{"formula": "GaSBr", "case": "freestanding sheet", "xc": "TPSS", "valence band maximum below the vacuum level [eV]": 6.3}
{"formula": "LiFeF4", "sg": "Cmmm", "xc": "PBE+U", "remark": "not the ground state; doubtful", "harmonic average of the effective mass of holes over crystal directions [m0]": 1.972}
{"formula": "monoclinic cobalt monogermanide (100)", "case": "17.1 Å film", "xc": "PBEsol", "surface formation energy [J/m^2]": 2.0}
{"formula": "Si7P", "sg": "Amm2", "case": "middle pair", "xc": "r2SCAN", "theoretical maximum bandgap in the neighbourhood of the Fermi energy [eV]": 0.354, "theoretical electronic gap between occupied and empty levels [eV]": 0.000}